Simulation summary

Task: estimate the r²SCAN+rVV10 result for AsH2(tBu) adsorbed on α-cristobalite SiO2(101) with 4.9 single silanols per nm² (intact molecule, surface coverage 0.61 nm^-2).
Answer: surface preparation energy (distortion to the adsorption geometry) 0.06 eV, energy cost of distorting the adsorbate from its free geometry to its adsorbed geometry 0.01 eV, interaction energy between the deformed adsorbate and the deformed surface -0.61 eV and dispersion component of the adsorption energy from the nonlocal correlation functional -0.27 eV

Task: estimate the r²SCAN+rVV10 result for HCl adsorbed on the hydroxylated monoclinic ZrO₂ (001) surface (7.5 bridging OH/nm²) (intact molecule, surface coverage 0.93 nm^-2) (remark: at best metastable, as a reacted form is lower in r2SCAN+rVV10).
Answer: surface preparation energy (distortion to the adsorption geometry) 0.13 eV, energy cost of distorting the adsorbate from its free geometry to its adsorbed geometry 0.04 eV, interaction energy between the deformed adsorbate and the deformed surface -0.59 eV, dispersion component of the adsorption energy from the nonlocal correlation functional -0.14 eV, ΔZPE of adsorption 0.05 eV and highest-frequency harmonic mode of the adsorbate 2255 cm⁻¹

Q: What does r²SCAN+rVV10 give for AlCl3 adsorbed on fluorinated monoclinic HfO2(001), with 7.6 bridging F per nm² (coverage 0.95 per nm², intact) (remark: one of several forms of this termination; the surface is metastable, as it has a lower form)?
A: The surface preparation energy (distortion to the adsorption geometry) is 0.78 eV, the energy cost of distorting the adsorbate from its free geometry to its adsorbed geometry is 0.81 eV, the interaction energy between the deformed adsorbate and the deformed surface is -4.01 eV, the dispersion component of the adsorption energy from the nonlocal correlation functional is -0.43 eV, the ΔZPE of adsorption is 0.04 eV and the highest-frequency harmonic mode of the adsorbate is 784 cm⁻¹.

Q: What does r²SCAN+rVV10 give for NF₃/Ge(100)-p(2×2), clean surface with buckled dimers (intact molecule, surface coverage 0.78 nm^-2) (remark: at best metastable, as a reacted form is lower in r2SCAN+rVV10)?
A: The surface preparation energy (distortion to the adsorption geometry) is 0.01 eV, the energy cost of distorting the adsorbate from its free geometry to its adsorbed geometry is 0.01 eV, the interaction energy between the deformed adsorbate and the deformed surface is -0.28 eV, the dispersion component of the adsorption energy from the nonlocal correlation functional is -0.16 eV, the ΔZPE of adsorption is 0.02 eV and the highest-frequency harmonic mode of the adsorbate is 1020 cm⁻¹.

Q: What does r²SCAN+rVV10 give for (N,N'-diisopropylacetamidinato)copper dimer adsorbed on bare Cu(111) (intact molecule, surface coverage 0.67 nm^-2)?
A: The surface preparation energy (distortion to the adsorption geometry) is 0.29 eV, the energy cost of distorting the adsorbate from its free geometry to its adsorbed geometry is 1.67 eV, the interaction energy between the deformed adsorbate and the deformed surface is -4.75 eV and the dispersion component of the adsorption energy from the nonlocal correlation functional is -1.76 eV.

Q: What does r²SCAN+rVV10 give for O₃ on GaN(0001), top Ga atoms three-quarters NH₂-terminated and one-quarter NH₃-terminated (intact molecule, surface coverage 0.95 nm^-2) (remark: the slab has an unscreened polarization field; at best metastable, as a reacted form is lower in r2SCAN+rVV10)?
A: The surface preparation energy (distortion to the adsorption geometry) is 0.08 eV, the energy cost of distorting the adsorbate from its free geometry to its adsorbed geometry is 0.04 eV, the interaction energy between the deformed adsorbate and the deformed surface is -0.60 eV, the dispersion component of the adsorption energy from the nonlocal correlation functional is -0.14 eV, the ΔZPE of adsorption is 0.03 eV and the highest-frequency harmonic mode of the adsorbate is 1141 cm⁻¹.

Task: estimate the r²SCAN+rVV10 result for HNMe2 adsorbed on Si(100)-(2×1), with one F on each dimer atom (intact molecule, surface coverage 0.85 nm^-2).
Answer: surface preparation energy (distortion to the adsorption geometry) 1.01 eV, energy cost of distorting the adsorbate from its free geometry to its adsorbed geometry 0.06 eV, interaction energy between the deformed adsorbate and the deformed surface -1.88 eV and dispersion component of the adsorption energy from the nonlocal correlation functional -0.36 eV

Task: estimate the r²SCAN+rVV10 result for InMe3 adsorbed on a free sheet of graphene (intact molecule, surface coverage 0.77 nm^-2).
Answer: surface preparation energy (distortion to the adsorption geometry) 0.00 eV, energy cost of distorting the adsorbate from its free geometry to its adsorbed geometry 0.02 eV, interaction energy between the deformed adsorbate and the deformed surface -0.59 eV and dispersion component of the adsorption energy from the nonlocal correlation functional -0.33 eV

Q: What does r²SCAN+rVV10 give for SiH₂Cl₂ on amorphous Al₂O₃ (7.2 F per nm²) (intact molecule, surface coverage 0.90 nm^-2) (remark: one small patch, and a learned potential made the glass; the surface is metastable, as it has a lower form)?
A: The surface preparation energy (distortion to the adsorption geometry) is 0.20 eV, the energy cost of distorting the adsorbate from its free geometry to its adsorbed geometry is 0.12 eV, the interaction energy between the deformed adsorbate and the deformed surface is -1.05 eV, the dispersion component of the adsorption energy from the nonlocal correlation functional is -0.23 eV, the ΔZPE of adsorption is 0.03 eV and the highest-frequency harmonic mode of the adsorbate is 2357 cm⁻¹.

Q: What does r²SCAN+rVV10 give for BF₃ adsorbed on a β-Si₃N₄(0001) surface terminated with 6.0 NH₂ nm⁻² and 6.0 NH nm⁻² (intact molecule, surface coverage 0.67 nm^-2)?
A: The surface preparation energy (distortion to the adsorption geometry) is 0.44 eV, the energy cost of distorting the adsorbate from its free geometry to its adsorbed geometry is 1.49 eV, the interaction energy between the deformed adsorbate and the deformed surface is -3.42 eV, the dispersion component of the adsorption energy from the nonlocal correlation functional is -0.18 eV, the ΔZPE of adsorption is 0.02 eV and the highest-frequency harmonic mode of the adsorbate is 1166 cm⁻¹.

Task: estimate the r²SCAN+rVV10 result for Si₂Cl₆ adsorbed on the clean Mo(110) surface (intact molecule, surface coverage 0.89 nm^-2) (remark: at best metastable, as a reacted form is lower in r2SCAN+rVV10).
Answer: surface preparation energy (distortion to the adsorption geometry) 0.12 eV, energy cost of distorting the adsorbate from its free geometry to its adsorbed geometry 0.15 eV, interaction energy between the deformed adsorbate and the deformed surface -1.28 eV and dispersion component of the adsorption energy from the nonlocal correlation functional -0.81 eV

Q: What does r²SCAN+rVV10 give for ZrCl4 adsorbed on bare Al(111) (coverage 0.91 per nm², intact)?
A: The surface preparation energy (distortion to the adsorption geometry) is 0.26 eV, the energy cost of distorting the adsorbate from its free geometry to its adsorbed geometry is 2.47 eV, the interaction energy between the deformed adsorbate and the deformed surface is -3.80 eV, the dispersion component of the adsorption energy from the nonlocal correlation functional is -0.46 eV, the ΔZPE of adsorption is 0.01 eV and the highest-frequency harmonic mode of the adsorbate is 356 cm⁻¹.

Q: What does r²SCAN+rVV10 give for W(CO)₆/wz-ZnO(10-10), hydroxylated (terminal OH: 3.0 nm⁻², bridging OH: 3.0 nm⁻², H₂O: 3.0 nm⁻²) (intact molecule, surface coverage 0.75 nm^-2)?
A: The surface preparation energy (distortion to the adsorption geometry) is 0.01 eV, the energy cost of distorting the adsorbate from its free geometry to its adsorbed geometry is 0.02 eV, the interaction energy between the deformed adsorbate and the deformed surface is -0.61 eV and the dispersion component of the adsorption energy from the nonlocal correlation functional is -0.41 eV.

Task: estimate the r²SCAN+rVV10 result for EtOH adsorbed on TiN(111), with a full layer of O in the places of the next N (coverage 1.08 per nm², intact) (remark: an idealized termination).
Answer: surface preparation energy (distortion to the adsorption geometry) 0.68 eV, energy cost of distorting the adsorbate from its free geometry to its adsorbed geometry 0.05 eV, interaction energy between the deformed adsorbate and the deformed surface -1.27 eV and dispersion component of the adsorption energy from the nonlocal correlation functional -0.24 eV

Task: estimate the r²SCAN+rVV10 result for AlMe2Cl adsorbed on a free monolayer of MoSe2 (intact molecule, surface coverage 0.66 nm^-2).
Answer: surface preparation energy (distortion to the adsorption geometry) 0.01 eV, energy cost of distorting the adsorbate from its free geometry to its adsorbed geometry 0.13 eV, interaction energy between the deformed adsorbate and the deformed surface -0.72 eV and dispersion component of the adsorption energy from the nonlocal correlation functional -0.34 eV

Q: What does r²SCAN+rVV10 give for SiMe2Cl2 adsorbed on Ir(111), with a quarter layer of O in fcc hollows (2×2) (intact molecule, surface coverage 0.98 nm^-2) (remark: at best metastable, as a reacted form is lower in r2SCAN+rVV10)?
A: The surface preparation energy (distortion to the adsorption geometry) is 0.05 eV, the energy cost of distorting the adsorbate from its free geometry to its adsorbed geometry is 0.10 eV, the interaction energy between the deformed adsorbate and the deformed surface is -1.01 eV and the dispersion component of the adsorption energy from the nonlocal correlation functional is -0.51 eV.

Q: What does r²SCAN+rVV10 give for AlMe2Cl adsorbed on bare β-Mo2N(001) (intact molecule, surface coverage 0.69 nm^-2) (remark: the surface is metastable, as it has a lower form)?
A: The surface preparation energy (distortion to the adsorption geometry) is 0.35 eV, the energy cost of distorting the adsorbate from its free geometry to its adsorbed geometry is 1.17 eV, the interaction energy between the deformed adsorbate and the deformed surface is -4.29 eV and the dispersion component of the adsorption energy from the nonlocal correlation functional is -0.58 eV.

Task: estimate the r²SCAN+rVV10 result for Si₂Cl₆/anatase-TiO₂(101), clean surface (intact molecule, surface coverage 0.86 nm^-2) (remark: at best metastable, as a reacted form is lower in r2SCAN+rVV10).
Answer: surface preparation energy (distortion to the adsorption geometry) 0.05 eV, energy cost of distorting the adsorbate from its free geometry to its adsorbed geometry 0.19 eV, interaction energy between the deformed adsorbate and the deformed surface -1.08 eV and dispersion component of the adsorption energy from the nonlocal correlation functional -0.57 eV

Q: What does r²SCAN+rVV10 give for HfBr4 adsorbed on bare Co(0001) (coverage 1.19 per nm², intact)?
A: The surface preparation energy (distortion to the adsorption geometry) is 0.32 eV, the energy cost of distorting the adsorbate from its free geometry to its adsorbed geometry is 2.91 eV, the interaction energy between the deformed adsorbate and the deformed surface is -6.12 eV, the dispersion component of the adsorption energy from the nonlocal correlation functional is -0.96 eV, the ΔZPE of adsorption is 0.00 eV and the highest-frequency harmonic mode of the adsorbate is 200 cm⁻¹.

Task: estimate the r²SCAN+rVV10 result for HCl adsorbed on bare α-MoO3(010) (coverage 0.77 per nm², intact).
Answer: surface preparation energy (distortion to the adsorption geometry) 0.02 eV, energy cost of distorting the adsorbate from its free geometry to its adsorbed geometry 0.00 eV, interaction energy between the deformed adsorbate and the deformed surface -0.21 eV, dispersion component of the adsorption energy from the nonlocal correlation functional -0.11 eV, ΔZPE of adsorption 0.03 eV and highest-frequency harmonic mode of the adsorbate 2913 cm⁻¹

Q: What does r²SCAN+rVV10 give for NH adsorbed on the clean Rh(111) surface (intact molecule, surface coverage 1.01 nm^-2)?
A: The surface preparation energy (distortion to the adsorption geometry) is 0.21 eV, the energy cost of distorting the adsorbate from its free geometry to its adsorbed geometry is 0.01 eV, the interaction energy between the deformed adsorbate and the deformed surface is -4.88 eV, the dispersion component of the adsorption energy from the nonlocal correlation functional is -0.15 eV, the ΔZPE of adsorption is 0.19 eV and the highest-frequency harmonic mode of the adsorbate is 3456 cm⁻¹.

Q: What does r²SCAN+rVV10 give for MgCp2 adsorbed on bare cubic TaN(100), distorted (coverage 0.65 per nm², intact) (remark: partly dissociated, with a bond stretched by over 18%; the thin slab distorts; the surface is metastable, as it has a lower form)?
A: The surface preparation energy (distortion to the adsorption geometry) is 0.28 eV, the energy cost of distorting the adsorbate from its free geometry to its adsorbed geometry is 1.41 eV, the interaction energy between the deformed adsorbate and the deformed surface is -3.28 eV and the dispersion component of the adsorption energy from the nonlocal correlation functional is -0.74 eV.

Task: estimate the r²SCAN+rVV10 result for WCl₆ adsorbate on a substrate-free MoS₂ monolayer (intact molecule, surface coverage 0.72 nm^-2).
Answer: surface preparation energy (distortion to the adsorption geometry) 0.00 eV, energy cost of distorting the adsorbate from its free geometry to its adsorbed geometry 0.00 eV, interaction energy between the deformed adsorbate and the deformed surface -0.52 eV and dispersion component of the adsorption energy from the nonlocal correlation functional -0.38 eV

Q: What does r²SCAN+rVV10 give for AlCl₃ adsorbed on a bare Si₀.₅Ge₀.₅(100) slab, p(2×2), dimers buckled (intact molecule, surface coverage 0.82 nm^-2) (remark: one random arrangement of the alloy)?
A: The surface preparation energy (distortion to the adsorption geometry) is 0.46 eV, the energy cost of distorting the adsorbate from its free geometry to its adsorbed geometry is 1.45 eV, the interaction energy between the deformed adsorbate and the deformed surface is -3.94 eV, the dispersion component of the adsorption energy from the nonlocal correlation functional is -0.31 eV, the ΔZPE of adsorption is 0.01 eV and the highest-frequency harmonic mode of the adsorbate is 563 cm⁻¹.

Task: estimate the r²SCAN+rVV10 result for H₂S/ZrN(100), clean surface (intact molecule, surface coverage 0.73 nm^-2) (remark: the program warned about an electronic state; at best metastable, as a reacted form is lower in r2SCAN+rVV10).
Answer: surface preparation energy (distortion to the adsorption geometry) 0.03 eV, energy cost of distorting the adsorbate from its free geometry to its adsorbed geometry 0.00 eV, interaction energy between the deformed adsorbate and the deformed surface -0.70 eV, dispersion component of the adsorption energy from the nonlocal correlation functional -0.19 eV, ΔZPE of adsorption 0.04 eV and highest-frequency harmonic mode of the adsorbate 2572 cm⁻¹

Task: estimate the r²SCAN+rVV10 result for AlN(10-10) with one NH₂ on each top Al and one H on each top N, with adsorbed SiH₄ (intact molecule, surface coverage 1.08 nm^-2).
Answer: surface preparation energy (distortion to the adsorption geometry) 0.02 eV, energy cost of distorting the adsorbate from its free geometry to its adsorbed geometry 0.00 eV, interaction energy between the deformed adsorbate and the deformed surface -0.28 eV, dispersion component of the adsorption energy from the nonlocal correlation functional -0.16 eV, ΔZPE of adsorption 0.05 eV and highest-frequency harmonic mode of the adsorbate 2237 cm⁻¹

Q: What does r²SCAN+rVV10 give for CF adsorbed on bare C54-TiSi2(001) (coverage 0.64 per nm², intact) (remark: the thin slab distorts; the surface is metastable, as it has a lower form; at best metastable, as a reacted form is lower in r2SCAN+rVV10)?
A: The surface preparation energy (distortion to the adsorption geometry) is 0.17 eV, the energy cost of distorting the adsorbate from its free geometry to its adsorbed geometry is 0.28 eV, the interaction energy between the deformed adsorbate and the deformed surface is -5.70 eV, the dispersion component of the adsorption energy from the nonlocal correlation functional is -0.14 eV, the ΔZPE of adsorption is 0.09 eV and the highest-frequency harmonic mode of the adsorbate is 986 cm⁻¹.

Q: What does r²SCAN+rVV10 give for GaCl₃/hydroxylated β-Ga₂O₃(010) with terminal and bridging OH coverages of 5.8 and 5.8 nm⁻² respectively (intact molecule, surface coverage 0.73 nm^-2)?
A: The surface preparation energy (distortion to the adsorption geometry) is 0.57 eV, the energy cost of distorting the adsorbate from its free geometry to its adsorbed geometry is 0.45 eV, the interaction energy between the deformed adsorbate and the deformed surface is -2.99 eV, the dispersion component of the adsorption energy from the nonlocal correlation functional is -0.39 eV, the ΔZPE of adsorption is 0.03 eV and the highest-frequency harmonic mode of the adsorbate is 417 cm⁻¹.

Q: What does r²SCAN+rVV10 give for Pt(MeCp)Me3 adsorbed on bare RuAl(110) (intact molecule, surface coverage 1.00 nm^-2) (remark: partly dissociated, with a bond stretched by over 18%; at best metastable, as a reacted form is lower in r2SCAN+rVV10)?
A: The surface preparation energy (distortion to the adsorption geometry) is 1.10 eV, the energy cost of distorting the adsorbate from its free geometry to its adsorbed geometry is 6.18 eV, the interaction energy between the deformed adsorbate and the deformed surface is -9.72 eV and the dispersion component of the adsorption energy from the nonlocal correlation functional is -1.06 eV.